At the GGA-PBE level, the (0001) surface of TaGeSi (P3212) (6.7 Å film) shows a ⟨dNN⟩ of 2.634 Å, a film thickness (nucleus to nucleus) of 4.835 Å and a separation of the closest pair of atoms of 2.547 Å.
According to GGA-PBEsol, CuPt-ordered In0.5Ga0.5As(11-20) surface (R3m) (film thickness 4.2 Å) has a ⟨dNN⟩ of 2.453 Å, a film thickness (nucleus to nucleus) of 2.800 Å and a separation of the closest pair of atoms of 2.397 Å.
According to GGA-PBE, the (110) facet of tetragonal sodium lanthanum oxide (NaLaO2) (I41/amd) (film thickness 5.1 Å) has a ⟨dNN⟩ of 2.266 Å, a film thickness (nucleus to nucleus) of 3.260 Å and a separation of the closest pair of atoms of 2.214 Å.
At the GGA-PBE level, orthorhombic FeCoPt2(110) surface (Pmmm) (film thickness 6.6 Å) shows a ⟨dNN⟩ of 2.602 Å, a film thickness (nucleus to nucleus) of 4.402 Å and a separation of the closest pair of atoms of 2.579 Å.
At the GGA-PBEsol level, orthorhombic ordered Zr0.5Ti0.5Si2(010) surface (Amm2) (film thickness 7.2 Å) shows a ⟨dNN⟩ of 2.488 Å, a film thickness (nucleus to nucleus) of 5.932 Å and a separation of the closest pair of atoms of 2.374 Å.
According to GGA-PBE, a (110) slab of tungsten (W) (ca. 11 Å thick, outermost tungsten exchanged for titanium) has a ⟨dNN⟩ of 2.725 Å, a vertical height h between the lowest and highest atoms of 8.887 Å and a substituent–host nearest-neighbor distance in the film of 2.720 Å.
At the GGA-PBEsol level, a (111) film of Mo (about 8 Å thick, with Fe for the outermost Mo) shows a ⟨dNN⟩ of 2.503 Å, a vertical height h between the lowest and highest atoms of 6.454 Å and a substituent–host nearest-neighbor distance in the film of 2.329 Å.
At the r²SCAN level, cubic AuIn2(110) surface (Fm-3m) (film thickness 9.2 Å) shows a ⟨dNN⟩ of 2.838 Å, a film thickness (nucleus to nucleus) of 7.357 Å and a separation of the closest pair of atoms of 2.795 Å.
At the GGA-PBEsol level, trigonal FeCoNi(11-20) surface (P3m1) (film thickness 4.9 Å) shows a ⟨dNN⟩ of 2.368 Å, a film thickness (nucleus to nucleus) of 3.675 Å and a separation of the closest pair of atoms of 2.344 Å.
At the GGA-PBE level, orthorhombic platinum silicide(010) surface (film thickness 7.3 Å) shows a ⟨dNN⟩ of 2.390 Å, a film thickness (nucleus to nucleus) of 5.407 Å and a separation of the closest pair of atoms of 2.363 Å.
At the GGA-PBEsol level, orthorhombic PtPdSi2(010) surface (Pmn21) (film thickness 11.1 Å) shows a ⟨dNN⟩ of 2.408 Å, a film thickness (nucleus to nucleus) of 10.02 Å and a separation of the closest pair of atoms of 2.374 Å.
At the PBE+D3(BJ) level, a sheet of BiSbTe3 (R3m) (2 layers) shows a ⟨dNN⟩ of 3.051 Å, a vertical height h between the lowest and highest atoms of 17.53 Å and an average layer spacing d_avg of 10.08 Å.
At the GGA-PBEsol level, the (101) facet of tetragonal cupric oxide (CuO) (P42/mmc) (film thickness 7.6 Å) shows a ⟨dNN⟩ of 1.855 Å, a film thickness (nucleus to nucleus) of 6.074 Å and a separation of the closest pair of atoms of 1.820 Å.
According to GGA-PBEsol, a (010) film of InPb (about 10 Å thick ({110} on the underlying cubic axes), with Mg for the outermost In) has a ⟨dNN⟩ of 3.124 Å, a vertical height h between the lowest and highest atoms of 8.420 Å and a substituent–host nearest-neighbor distance in the film of 3.046 Å.
At the GGA-PBE level, rock-salt manganese(II) oxide(110) surface (film thickness 7.9 Å) (remark: not the ground state) shows a ⟨dNN⟩ of 2.125 Å, a film thickness (nucleus to nucleus) of 6.123 Å and a separation of the closest pair of atoms of 2.053 Å.
At the PBE+D3(BJ) level, a sheet of HfZrO4 (C2/m) (2 layers) shows a ⟨dNN⟩ of 2.101 Å, a vertical height h between the lowest and highest atoms of 6.622 Å and an average layer spacing d_avg of 4.680 Å.
At the GGA-PBEsol level, orthorhombic ordered W0.5Mo0.5(100) surface (Cmmm) (film thickness 9.4 Å) shows a ⟨dNN⟩ of 2.642 Å, a film thickness (nucleus to nucleus) of 7.585 Å and a separation of the closest pair of atoms of 2.608 Å.
At the GGA-PBEsol level, the (110) surface of WGeSi (I4mm) (4.6 Å film) shows a ⟨dNN⟩ of 2.530 Å, a film thickness (nucleus to nucleus) of 2.925 Å and a separation of the closest pair of atoms of 2.480 Å.
According to r2SCAN+D3(BJ), a 2D form of monoclinic W3S5Se (Cm) (thickness 1 layer) has a ⟨dNN⟩ of 2.418 Å, a vertical height h between the lowest and highest atoms of 3.301 Å, a cell parameter a of 3.193 Å and a lattice parameter b of 16.58 Å.
At the GGA-PBEsol level, the (100) surface of Pb3Cd2Te5 (C2/m) (19.2 Å film) shows a ⟨dNN⟩ of 2.955 Å, a film thickness (nucleus to nucleus) of 18.30 Å and a separation of the closest pair of atoms of 2.731 Å.
At the GGA-PBEsol level, cubic Rb2OsBr6(111) surface (Fm-3m) (film thickness 6.0 Å) shows a ⟨dNN⟩ of 2.702 Å, a film thickness (nucleus to nucleus) of 2.880 Å and a separation of the closest pair of atoms of 2.480 Å.
At the GGA-PBEsol level, orthorhombic CoCuSi2(010) surface (Pmc21) (film thickness 5.6 Å) shows a ⟨dNN⟩ of 2.299 Å, a film thickness (nucleus to nucleus) of 4.404 Å and a separation of the closest pair of atoms of 2.286 Å.
According to GGA-PBEsol, a (111) slab of gold (Au) (ca. 12 Å thick, outermost gold exchanged for silver) has a ⟨dNN⟩ of 2.864 Å, a vertical height h between the lowest and highest atoms of 9.337 Å and a substituent–host nearest-neighbor distance in the film of 2.857 Å.
At the rev-vdW-DF2 level, a 2D form of α-germanium monosulfide (2 ML) shows a ⟨dNN⟩ of 2.434 Å, a vertical height h between the lowest and highest atoms of 7.907 Å and an average layer spacing d_avg of 5.294 Å.
At the GGA-PBEsol level, rhombohedral TaSiC2(11-20) surface (R3m) (film thickness 9.6 Å) shows a ⟨dNN⟩ of 1.907 Å, a film thickness (nucleus to nucleus) of 8.171 Å and a separation of the closest pair of atoms of 1.806 Å.
At the PBE+D3(BJ) level, a sheet of HfTi3N4Cl4 (Cmm2) (1 layer) shows a ⟨dNN⟩ of 2.160 Å, a vertical height h between the lowest and highest atoms of 5.330 Å, a cell parameter a of 6.617 Å and a lattice parameter b of 7.948 Å.
According to GGA-PBE, cubic Mg2AgZn(110) surface (Fm-3m) (film thickness 9.4 Å) has a ⟨dNN⟩ of 2.868 Å, a film thickness (nucleus to nucleus) of 7.381 Å and a separation of the closest pair of atoms of 2.860 Å.
At the GGA-PBEsol level, the (110) surface of LaB6 (Pm-3m) (11.7 Å film) shows a ⟨dNN⟩ of 1.857 Å, a film thickness (nucleus to nucleus) of 10.49 Å and a separation of the closest pair of atoms of 1.647 Å.
According to GGA-PBE, trigonal NiAuSn2(11-20) surface (P-3m1) (film thickness 12.5 Å) has a ⟨dNN⟩ of 2.627 Å, a film thickness (nucleus to nucleus) of 10.52 Å and a separation of the closest pair of atoms of 2.562 Å.
At the GGA-PBEsol level, monoclinic ordered YGa0.5Al0.5N2(010) surface (Cm) (film thickness 8.7 Å) shows a ⟨dNN⟩ of 1.961 Å, a film thickness (nucleus to nucleus) of 7.408 Å and a separation of the closest pair of atoms of 1.811 Å.
At the GGA-PBE level, tetragonal Na4MgTe2Cl2(100) surface (I4/mmm) (film thickness 11.8 Å) shows a ⟨dNN⟩ of 2.764 Å, a film thickness (nucleus to nucleus) of 9.591 Å and a separation of the closest pair of atoms of 2.587 Å.
At the GGA-PBEsol level, a (11-20) slab of ordered Hg0.4Zn0.6S (thickness ≈ 8 Å, indices referred to the ordered cell, Se substituted for the outermost S) shows a ⟨dNN⟩ of 2.350 Å, a vertical height h between the lowest and highest atoms of 7.101 Å and a substituent–host nearest-neighbor distance in the film of 2.367 Å.